Calculated properties

Calculations on TiPb2C3 (P3m1) with PBE yield a DOS within ~0.2 eV of E_F of 0.559 states/eV per atom.
Calculations on GePdPt3Si3 (Pm) (ε = -3.6% along [010], all other strain components zero) with PBE yield a DOS within ~0.2 eV of E_F of 0.241 states/eV per atom.
Calculations on PtSeTe (P3m1) with vdW-DF2 (remark: doubtful: it relaxed to a cell whose proportions differ from the given one's by over 8%) yield a DOS within ~0.2 eV of E_F of 0.311 states/eV per atom and a mean Fermi velocity ⟨v_F⟩ of 4.036 10⁵ m/s.
Calculations on CuGaO2 (R3m) with PBEsol+D3 yield a DOS within ~0.2 eV of E_F of 0.354 states/eV per atom.
With PBEsol, we obtain for ordered CdS0.5Se0.5 (R-3m) (remark: doubtful) a DOS within ~0.2 eV of E_F of 0.114 states/eV per atom.
With r2SCAN, we obtain for Ge2PbSi (Pmm2) (+6.75% [100]/[001] shear strain) a DOS within ~0.2 eV of E_F of 0.072 states/eV per atom.
Calculations on Nb2O6SrTa (Amm2) (-1% (100) biaxial strain) with LDA yield a DOS within ~0.2 eV of E_F of 0.394 states/eV per atom, an energy difference ΔE with respect to the unstrained lattice of 3.324 meV/atom and an average in-plane normal stress (+ tensile, − compressive) of -3.894 GPa.
With optB88-vdW, we obtain for MoP (P-6m2) a DOS within ~0.2 eV of E_F of 0.415 states/eV per atom and a mean Fermi velocity ⟨v_F⟩ of 5.876 10⁵ m/s.
Calculations on N4PSc5 (I4/m) with PBE yield a DOS within ~0.2 eV of E_F of 0.064 states/eV per atom.
Calculations on Cu6GaPb (Pmm2) (-3% axial strain in the [100] direction) with PBEsol yield a DOS within ~0.2 eV of E_F of 0.287 states/eV per atom, an energy difference ΔE with respect to the unstrained lattice of 4.088 meV/atom and a uniaxial stress σ (positive in tension) of -3.350 GPa.
Calculations on ordered Hf0.75Ti0.25N (I4/mmm) with LDA yield a DOS within ~0.2 eV of E_F of 0.356 states/eV per atom.
With r2SCAN, we obtain for InP3Sc2 (P-6m2) (lattice parameters set to Sc2GaP3 values) a DOS within ~0.2 eV of E_F of 0.167 states/eV per atom.
Calculations on ClNbSb (P3m1) with PBE+D3(BJ) yield a DOS within ~0.2 eV of E_F of 0.531 states/eV per atom and a mean Fermi velocity ⟨v_F⟩ of 4.227 10⁵ m/s.
With PBE, we obtain for NbZrTi2Si4 (Pmmm) a DOS within ~0.2 eV of E_F of 0.537 states/eV per atom.
With PBEsol, we obtain for θ-CuGa2 (P4/mmm) (+3% biaxial strain in the (001) plane) a DOS within ~0.2 eV of E_F of 0.290 states/eV per atom and an average in-plane normal stress (+ tensile, − compressive) of 4.079 GPa.
With r2SCAN, we obtain for Ag3Bi2In2 (C2/m) (lattice parameters set to In2Ag3Sn2 values) a DOS within ~0.2 eV of E_F of 0.334 states/eV per atom.